We ran DFT (PBEsol) on Mo_2 on F-terminated TiN(111), F filling every site of the next N layer (no reaction with the surface) (remark: the same calculation in r2SCAN+rVV10 missed its lab check; rests on an intact structure that is metastable against reacting with the surface; an idealized termination) and found that its energy of the heaped or upright form less the flat-lying form is 0.01 eV.
When Mo_4 on the (101) surface of α-cristobalite SiO2 bearing 4.9 F atoms per nm² (no reaction with the surface) is calculated with DFT (PBEsol) (remark: the same calculation in r2SCAN+rVV10 missed its lab check; rests on an intact structure that is metastable against reacting with the surface; the flat form isn't level), the energy of the heaped or upright form less the flat-lying form is -0.18 eV.